AlSb (space group F-43m) doped with 2.7×10²⁰ cm⁻³ Zn occupying 1.56% of the Al sublattice, periodic array of neutral dopants, at the undoped r2SCAN+rVV10 lattice, no spin-orbit coupling
functional: LAK on r2SCAN geometries
remark: not checked against measurements
valence band maximum relative to the Fermi level: 0.112 eV
E_C − E_F: 1.719 eV